Formula & Symmetry & Case & Method & Remark & Ideal tensile strength (estimated at r2SCAN's peak strain) [GPa] \\
\hline
Ga1 N1 & P6$_3$mc & ordered B-for-Ga substitution (1 per 8 Ga sites), wurtzite-type, uncharged Ga$_7$BN$_8$ cell in space group P3m1, [0001] tensile loading with all other stresses relaxed to zero & HSE06 on r2SCAN geometries & not checked against measurements; earlier instabilities weren't tested & 27.7 \\